Simulation summary

crystal	symmetry	theory	result
Ni₄GaSi	Pmc2₁	DFT-r2SCAN	C44 53.5 GPa; C55 95.4 GPa; C66 96.2 GPa
Ca₃Hf₂ZrN₆	C2/m	DFT-r2SCAN	C44 121 GPa; C55 120 GPa; C66 151 GPa; C15 -3.0 GPa; C25 3.1 GPa; C35 0.0 GPa
Ca₂GeTe₃	Immm	r²SCAN+rVV10	C44 19.5 GPa; C55 50.4 GPa; C66 19.1 GPa
Nb₅RuIr₄	P4/mmm	DFT-r2SCAN	C11 391 GPa; C12 163 GPa; C13 226 GPa; C33 408 GPa; C44 112 GPa; C66 46.4 GPa
Ag₂CrF₆	P-1	r²SCAN+U	C45 -0.1 GPa; C46 -1.2 GPa; C56 -3.5 GPa
RuRh₃	P4/mmm	DFT-r2SCAN	C11 569 GPa; C12 120 GPa; C13 203 GPa; C33 477 GPa; C44 208 GPa; C66 134 GPa
CaCoRhSi2	I-4m2	DFT-r2SCAN	C11 246 GPa; C12 95.7 GPa; C13 69.9 GPa; C33 186 GPa; C44 85.1 GPa; C66 114 GPa
Hf₃TaC₄	Cmmm	DFT-r2SCAN	C44 205 GPa; C55 230 GPa; C66 206 GPa
MgPdZn₃	P2₁/m	DFT-r2SCAN	C11 145 GPa; C12 49.4 GPa; C13 73.1 GPa; C22 151 GPa; C23 51.9 GPa; C33 124 GPa
ScWB₃	Cmcm	DFT-r2SCAN	C44 244 GPa; C55 258 GPa; C66 263 GPa
ScPt₆Sn	P4/mmm	DFT-r2SCAN	C11 302 GPa; C12 179 GPa; C13 179 GPa; C33 295 GPa; C44 90.8 GPa; C66 101 GPa
TaW₅	Cmmm	DFT-r2SCAN	C44 131 GPa; C55 160 GPa; C66 130 GPa
ScIr₅Ga₄	P4/mmm	DFT-r2SCAN	C11 378 GPa; C12 126 GPa; C13 181 GPa; C33 320 GPa; C44 81.5 GPa; C66 87.8 GPa
ScGa	Cmmm	DFT-r2SCAN	C11 137 GPa; C12 70.2 GPa; C13 49.9 GPa; C22 118 GPa; C23 71.8 GPa; C33 124 GPa
Sr₃V₂O₆	P-1	r²SCAN+U	C24 -4.3 GPa; C25 11.4 GPa; C26 3.6 GPa; C34 2.2 GPa; C35 7.3 GPa; C36 15.0 GPa
C₄H₉ClO₂S	P2₁/c	r²SCAN+rVV10	C11 23.6 GPa; C12 9.7 GPa; C13 8.6 GPa; C22 22.1 GPa; C23 13.6 GPa; C33 18.7 GPa
EuBi₂O₄I	P4/mmm	DFT-r2SCAN	C11 159 GPa; C12 77.2 GPa; C13 32.6 GPa; C33 80.5 GPa; C44 26.4 GPa; C66 73.7 GPa
Ca₂LaNi₄Ga₂	C2/m	DFT-r2SCAN	C44 46.2 GPa; C55 19.5 GPa; C66 24.3 GPa; C15 -5.1 GPa; C25 -4.3 GPa; C35 8.5 GPa
Co₈RhSe₈	Fm-3m	DFT-r2SCAN	C11 158 GPa; C12 29.1 GPa; C44 44.8 GPa
Ti3InCN	P-3m1	DFT-r2SCAN	C11 348 GPa; C12 80.3 GPa; C13 91.8 GPa; C33 297 GPa; C44 112 GPa; C14 3.5 GPa
AgCu₃F₆	C2/m	DFT-r2SCAN	C46 -5.2 GPa
Y₄Ru₂CuZn	R-3m	DFT-r2SCAN	C11 144 GPa; C12 71.5 GPa; C13 69.3 GPa; C33 146 GPa; C44 35.8 GPa; C14 -1.8 GPa
Ca3Ga5	Cmcm	DFT-r2SCAN	C11 102 GPa; C12 31.7 GPa; C13 30.6 GPa; C22 102 GPa; C23 23.6 GPa; C33 100 GPa
Hf3Zr3CoAl2	P-62m	DFT-r2SCAN	C11 203 GPa; C12 79.3 GPa; C13 71.2 GPa; C33 188 GPa; C44 64.3 GPa